First-principles data

[GGA-PBEsol] orthorhombic AlB3As2P2 (Fmm2): hole conductivity effective mass (directional harmonic mean) = 0.246 m_e, highest Γ-point phonon frequency of the simulation cell = 700.6 cm^-1, excess enthalpy over a mechanical mixture of P-4m2 B2AsP and P-4m2 Al2AsP = 171.2 meV/atom, Hill-averaged shear modulus GH = 94.76 GPa, E_Hill = 227.5 GPa, Poisson's ratio (Voigt–Reuss–Hill average) = 0.200
[r2SCAN+D3(BJ)] monoclinic Na3LiCl2I2 (C2) (remark: doubtful): hole conductivity effective mass (directional harmonic mean) = 5.013 m_e
[WC] tetragonal KTaN2 (I-42d): hole conductivity effective mass (directional harmonic mean) = 0.941 m_e
[r²SCAN] cubic Cs2CaMgF6 (Fm-3m) (remark: doubtful): hole conductivity effective mass (directional harmonic mean) = 2.067 m_e
[r2SCAN+rVV10] trigonal Ba2NiPdO6 (P-3m1) (remark: doubtful): hole conductivity effective mass (directional harmonic mean) = 2.162 m_e
[GGA-PBEsol] orthorhombic MgSnAsP (I2_12_12_1): hole conductivity effective mass (directional harmonic mean) = 0.196 m_e, Hill-averaged shear modulus GH = 23.53 GPa, E_Hill = 61.82 GPa, Poisson's ratio (Voigt–Reuss–Hill average) = 0.313, aggregate compressional wave velocity VP = 4.677 km/s
[GGA-PBEsol] trigonal CaPtWO6 (P312): hole conductivity effective mass (directional harmonic mean) = 2.139 m_e, Hill-averaged shear modulus GH = 43.28 GPa, E_Hill = 114.3 GPa, elastic tensor component C11 = 206.7 GPa, elastic tensor component C12 = 108.4 GPa
[HISS] trigonal BaIrAsO6 (P312): hole conductivity effective mass (directional harmonic mean) = 2.184 m_e, maximum atom-resolved spin moment = 1.078 Bohr magnetons
[r²SCAN] monoclinic Ca4Sn2TeSe5 (C2/m): hole conductivity effective mass (directional harmonic mean) = 0.357 m_e, excess enthalpy over a mechanical mixture of P-3m1 Ca2SnTe3 and P-3m1 Ca2SnSe3 = 25.41 meV/atom
[GGA-PBEsol] MgBi2O6 (P-31m) (remark: doubtful): hole conductivity effective mass (directional harmonic mean) = 3.896 m_e
[LDA (VWN)] hexagonal Na2LiAs (P6_3/mmc): hole conductivity effective mass (directional harmonic mean) = 0.226 m_e
[LDA] orthorhombic InAl2P3 (Imm2): hole conductivity effective mass (directional harmonic mean) = 0.317 m_e
[r2SCAN+D3(BJ)] monoclinic Mg4InGaSb2N8 (Pm): hole conductivity effective mass (directional harmonic mean) = 0.523 m_e
[PBEsol+D3] ZnAlAsO (Pca21): hole conductivity effective mass (directional harmonic mean) = 0.621 m_e
[TASK] InAlB2N4 (I-42m) (remark: doubtful): hole conductivity effective mass (directional harmonic mean) = 0.627 m_e
[LDA] monoclinic AlInGa4P4Sb2 (C2): hole conductivity effective mass (directional harmonic mean) = 0.122 m_e
[PBEsol+U] trigonal Mg2CdZnTe4 (P3m1): hole conductivity effective mass (directional harmonic mean) = 0.311 m_e
[rMGGAC] rhombohedral CdB2GeO6 (R-3) (remark: doubtful): hole conductivity effective mass (directional harmonic mean) = 1.675 m_e
[HSE] AuAlSSe (I212121) (remark: doubtful): hole conductivity effective mass (directional harmonic mean) = 0.632 m_e
[GGA-PBEsol] ZnAgAsO4 (Cmcm) (remark: doubtful): hole conductivity effective mass (directional harmonic mean) = 1.399 m_e
[GGA-PBEsol] cubic YSeCl (F-43m) (remark: doubtful): hole conductivity effective mass (directional harmonic mean) = 0.656 m_e
[LDA] CsRb3Tl2In2Te4 (Pm): hole conductivity effective mass (directional harmonic mean) = 0.729 m_e, excess enthalpy over a mechanical mixture of Pm Cs2TlInTe2 and Pm Rb2TlInTe2 = 0.369 meV/atom
[AM05] TeSeO4 (C2221): hole conductivity effective mass (directional harmonic mean) = 2.276 m_e
[LDA] orthorhombic CsZnAgSe2 (Cmme): hole conductivity effective mass (directional harmonic mean) = 0.695 m_e, Hill-averaged shear modulus GH = 10.70 GPa, E_Hill = 28.30 GPa, highest Γ-point phonon frequency of the simulation cell = 253.4 cm^-1, Poisson's ratio (Voigt–Reuss–Hill average) = 0.322, aggregate compressional wave velocity VP = 2.674 km/s